{"formula": "tetragonal RhNi3Cu4", "sg": "I4/mmm", "case": "at a pressure of 20 GPa", "xc": "vdW-DF", "electronic density of states near the Fermi level (within about 0.2 eV) [states/eV per atom]": 1.424, "spin polarization around the Fermi energy [%]": -24.84, "maximum site-projected spin moment [μ_B]": 0.251}